formula  symmetry  case  functional  remark  result
K6Au2IBr3  C2, #5  -  HISS  -  cell volume per atom 39.0 Å³/atom
Cu2MnZrSe4  Fmm2, #42  -  optPBE-vdW  -  cell volume per atom 24.4 Å³/atom
CaIr2Ge2  I4/mmm, #139  -  HSE  -  enthalpy of formation -0.78 eV atom⁻¹
Rb2K2Au4SeS3  Imm2  -  TASK  -  orientationally averaged effective hole mass (harmonic average) 1.052 m₀
GdPdZn2Al  Imm2  -  GGA-PBEsol  -  minimum optical phonon frequency ω_min at the Γ point (imaginary modes negative) 87.69 cm-1
Cd2Ga2S5  P-3m1, #164  -  r2SCAN+D3(BJ)  -  average electron effective mass 0.20 m₀
Mn4Pt3Ni  P4/mmm, #123  -  PBEsol+DMFT  -  largest paramagnetic-state d-shell local moment at long times 3.992 μB; largest instantaneous d-shell magnetic moment 4.088 μB
Ba4Zn3AgGe4  I-42m, #121  -  r²SCAN  -  cell volume per atom 26.9 Å³/atom
Hg4MnSe2Te3  Imm2, #44  -  r²SCAN  not the ground state  mass density 7.189 g/cm³; average distance from each atom to its closest neighbor 2.734 Å; lattice parameter along the a axis 4.523 Å; length of lattice vector b 4.524 Å; lattice parameter c 31.56 Å; average distance from the Hg site to its 4 nearest neighbors 2.766 Å
KTlSn2Br6  R3, #146  -  HSE  -  cell volume per atom 40.7 Å³/atom
Ba4BiAsO8  Cmmm, #65  +1.5% uniaxial strain along [100], other dimensions held  HSE  -  minimum optical phonon frequency ω_min at the Γ point (imaginary modes negative) -47.19 cm-1
Mg2AsH  R-3m, #166  -  WC  doubtful  orientationally averaged effective hole mass (harmonic average) 0.381 m₀
CsZnSb  R3m, #160  -  LDA  without LO-TO splitting  maximum zone-center phonon frequency (no LO-TO splitting) 212 cm-1
In3Al2PAs4  R3m, #160  -  mTASK  -  calculated band gap Eg 1.71 eV
Ga5N2As3  I-4m2, #119  -  HSE  -  cell volume per atom 17.5 Å³/atom
Mg2Cd3Se2Te3  Imm2, #44  at 2 GPa  r²SCAN  -  calculated smallest valence-to-conduction band gap at the same k-point 1.660 eV
CsLi2Sb  Amm2, #38  -  SevenNet-0 (machine-learned potential)  -  polycrystalline shear modulus in the Voigt-Reuss-Hill approximation 7.86 GPa; E_Hill 20.36 GPa; isotropic Poisson ratio (VRH) 0.295; polycrystalline longitudinal elastic wave velocity vl 2.783 km/s; shear sound speed (polycrystalline) 1.500 km/s; elastic Debye temperature θD 157.2 K
Ti3NbC  Pm-3m  -  r2SCAN+SOC  -  DOS within ~0.4 eV of EF 1.003 states/eV per atom
Pt3Cd  Pm-3m  +0.8% biaxial strain in the (001) plane  r²SCAN  -  DOS within ~0.2 eV of EF 0.888 states/eV per atom; ⟨vF⟩ 4.475 10⁵ m/s; ΔE vs. the undeformed cell 1.148 meV per atom; direction-averaged in-plane stress σip (positive for tension) 1.359 GPa
Hf5Cr  Cmmm, #65  on the lattice of Ti5Cr  PET-OMat-S (machine-learned potential)  without LO-TO splitting  maximum zone-center phonon frequency (no LO-TO splitting) 259 cm-1
Sr2MgAlIn2  Cm  +2.25% uniaxial strain along [010]  GGA-PBEsol  -  calculated band gap Eg 0.00 eV
CaAg2GeS4  I222, #23  -  GGA-PBEsol  doubtful: the gap is so narrow that the bands may be inverted  average electron effective mass 0.24 m₀
La2ZrTaGe2  Immm, #71  on the lattice of La2HfZrGe2  r²SCAN  -  minimum optical phonon frequency ω_min at the Γ point (imaginary modes negative) 64.90 cm-1
BaAg2SiTe4  I222, #23  -  SCAN  doubtful: it includes the strain energy of another functional's geometry  enthalpy of formation -0.58 eV atom⁻¹